[DFT (r2SCAN)] cubic RhPtAs (space group F-43m): ε2^inter(3 eV) = 12, ε2^inter(5 eV) = 9.7
[DFT (r2SCAN)] Rb2YOsO6 (space group Fm-3m): ε2^inter(3 eV) = 12, ε2^inter(5 eV) = 0.48
[DFT (r2SCAN)] Ca2ZrPt3Ge4 (space group P-4m2): ε2^inter(0.5 eV) = 64, ε2^inter(0.75 eV) = 42, ε2^inter(1 eV) = 28, ε2^inter(1.25 eV) = 23, ε2^inter(1.5 eV) = 16, ε2^inter(2 eV) = 20
[DFT (r2SCAN)] orthorhombic Ca3Ru2Ge7 (space group Cmmm): ε2^inter(3 eV) = 13, ε2^inter(5 eV) = 8.5
[DFT (r2SCAN)] hexagonal BaCu2Au3 (space group P6/mmm): ε2^inter(3 eV) = 7.6, ε2^inter(5 eV) = 4.2
[DFT (r2SCAN)] tetragonal CaHf2Pt2 (space group I4/mmm): ε2^inter(3 eV) = 6.7, ε2^inter(5 eV) = 9.0
[DFT (r2SCAN)] Fe2P-type Mn2P: ε2^inter(3 eV) = 13, ε2^inter(5 eV) = 8.3
[DFT (r2SCAN)] tetragonal Sc2TaPt9 (space group P4/mmm): ε2^inter(3 eV) = 27, ε2^inter(5 eV) = 8.4
[DFT (r2SCAN)] type-I clathrate Ba4Si23: ε2^inter(3 eV) = 21, ε2^inter(5 eV) = 12
[DFT (r2SCAN)] Sm2CdGe2 (space group P4/mbm): ε2^inter(0.5 eV) = 21, ε2^inter(0.75 eV) = 20, ε2^inter(1 eV) = 17, ε2^inter(1.25 eV) = 19, ε2^inter(1.5 eV) = 18, ε2^inter(2 eV) = 21
[DFT (r2SCAN)] tetragonal SrRu2Ge2B (space group P4/mmm): ε2^inter(3 eV) = 13, ε2^inter(5 eV) = 11
[DFT (r2SCAN)] hexagonal SrRh (space group P6_3/mmc): ε2^inter(3 eV) = 9.4, ε2^inter(5 eV) = 4.1
[DFT (r2SCAN)] tetragonal HfPt2Cu (space group P4/mmm): ε2^inter(3 eV) = 13, ε2^inter(5 eV) = 14
[DFT (r2SCAN)] tetragonal Zr6IrAu (space group I4/mmm): ε2^inter(3 eV) = 13, ε2^inter(5 eV) = 9.1
[DFT (r2SCAN)] ScMgFe4 (space group F-43m): ε2^inter(0.5 eV) = 65, ε2^inter(0.75 eV) = 77, ε2^inter(1 eV) = 54, ε2^inter(1.25 eV) = 32, ε2^inter(1.5 eV) = 23, ε2^inter(2 eV) = 14
[DFT (r2SCAN)] Y4MgRu3 (space group P4/mmm): ε2^inter(3 eV) = 12, ε2^inter(5 eV) = 8.1
[DFT (r2SCAN)] tetragonal La2Ir4AuGe3 (space group P-4m2): ε2^inter(3 eV) = 13, ε2^inter(5 eV) = 8.3
[DFT (r2SCAN)] hexagonal Zr5AgSn3 (space group P6_3/mcm): ε2^inter(0.5 eV) = 51, ε2^inter(0.75 eV) = 30, ε2^inter(1 eV) = 26, ε2^inter(1.25 eV) = 26, ε2^inter(1.5 eV) = 22, ε2^inter(2 eV) = 18
[DFT (r2SCAN)] hexagonal Y3Ag5 (space group P-62m): ε2^inter(0.5 eV) = 121, ε2^inter(0.75 eV) = 64, ε2^inter(1 eV) = 34, ε2^inter(1.25 eV) = 19, ε2^inter(1.5 eV) = 12, ε2^inter(2 eV) = 13
[DFT (r2SCAN)] tetragonal YMgZr2 (space group P4mm): ε2^inter(3 eV) = 12, ε2^inter(5 eV) = 5.1
[DFT (r2SCAN)] tetragonal SrY2Ag2 (space group P4/mbm): ε2^inter(0.5 eV) = 88, ε2^inter(0.75 eV) = 49, ε2^inter(1 eV) = 39, ε2^inter(1.25 eV) = 22, ε2^inter(1.5 eV) = 16, ε2^inter(2 eV) = 9.1
[DFT (r2SCAN)] tetragonal Heusler Rh2FeSb: ε2^inter(3 eV) = 17, ε2^inter(5 eV) = 7.4
[r2SCAN+rVV10] orthorhombic YTe2 (space group Immm): ε2^inter(0.5 eV) = 12, ε2^inter(0.75 eV) = 8.6, ε2^inter(1 eV) = 8.5, ε2^inter(1.25 eV) = 5.2, ε2^inter(1.5 eV) = 4.6, ε2^inter(2 eV) = 3.0
[DFT (r2SCAN)] CuAgAu2 (space group P4/mmm): ε2^inter(0.5 eV) = 54, ε2^inter(0.75 eV) = 19, ε2^inter(1 eV) = 13, ε2^inter(1.25 eV) = 6.3, ε2^inter(1.5 eV) = 2.9, ε2^inter(2 eV) = 4.0